DFT results

[LAK ΔSCF on r2SCAN geometries] amorphous HfO2 sandwiched between Ti3AlC(001) electrodes, Al atom (bonded to 2 O at 1.82 to 1.84 Å and 4 Ti at 2.77 to 2.87 Å; in the electrode's outer plane) in a stack (remark: atoms' shifts narrowly missed their lab check; one small model of the interface; the stack's own moments are left out): core-level Al 2p binding energy (from the Fermi level, calibrated to one measured line) = 72.85 eV
[r2SCAN ΔSCF] W(110)/a-Al2O3/W(110) stack with 6.2 extra O atoms per nm², Al atom (bonded to 5 O at 1.80 to 1.93 Å; 3.0 Å into the amorphous Al2O3 from the electrode's outer plane) in a stack (remark: atoms' shifts narrowly missed their lab check; one small model of the interface; the stack has a lower, rebuilt form; the oxide's binding energies are probably too high): core-level Al 2p binding energy (from the Fermi level, calibrated to one measured line) = 74.93 eV
[LAK ΔSCF on r2SCAN geometries] amorphous Al2O3 between TiN(001) electrodes with 5.2 more O per nm², Al atom (bonded to 4 O at 1.76 to 1.87 Å; bonded to the added O; 3.2 Å into the amorphous Al2O3 from the electrode's outer plane) at interstitial O (2.1 Å into the amorphous Al2O3 from the electrode's outer plane) in a stack (remark: atoms' shifts narrowly missed their lab check; one small model of the interface; the stack has a lower, rebuilt form; includes a wider rearrangement of the stack; atoms move off their sites; the oxide's binding energies are probably too high): core-level Al 2p binding energy (from the Fermi level, calibrated to one measured line) = 74.70 eV
[r2SCAN ΔSCF] amorphous Al2O3 between Pt(111) electrodes, Al atom (bonded to 3 O at 1.80 to 1.86 Å and 2 Pt at 2.45 to 2.83 Å; 2.2 Å into the amorphous Al2O3 from the electrode's outer plane) in a stack (remark: atoms' shifts narrowly missed their lab check; one small model of the interface; the oxide's binding energies are probably too high): core-level Al 2p binding energy (from the Fermi level, calibrated to one measured line) = 73.62 eV